* 4H-silicon carbide, complex formed by a Cl-for-C substitution and a Ti-for-Si substitution, 4H polytype, charge +1, spin 1, on the quasi-cubic site of C and the quasi-cubic site of Si, about Cs symmetry, nucleus: Cl with 3 Si at 2.24 to 2.57 Å and 1 Ti at 2.41 Å, part of the defect, 2.41 Å from the atom with the most spin: HSE06 (remark: the ground state is unsure; the isotropic part lacks core polarization; in a test radical the isotropic part was over 25% off the all-electron value) ³⁵Cl isotropic hyperfine coupling constant 37.3 MHz, anisotropic ³⁵Cl hyperfine parameter b (A∥ = a + 2b) 0.62 MHz